{"compound": "vacant O site near the boundary between non-crystalline ZrO2 and non-crystalline Al2O3", "system": "layer: amorphous ZrO2, distance from interface 1: 5.7 Å, bonded atoms: 3 Zr", "method": "DFT (r2SCAN)", "remark": "one site in one model; the glass itself may hold the carrier; the same calculation in HSE06 missed its lab check", "transition level above valence band of amorphous ZrO2 (+1/0) [eV]": 3.64}